Computed values

According to PET-MAD-S 1.6 (machine-learned potential), Ti6N (P-31m) has a shear modulus (VRH average) of 60.91 GPa, a polycrystalline Young's modulus (Hill) of 156.9 GPa, a stiffness matrix element C11 of 199.0 GPa, a stiffness matrix element C12 of 97.70 GPa, a stiffness matrix element C13 of 65.40 GPa and a stiffness matrix element C33 of 259.5 GPa.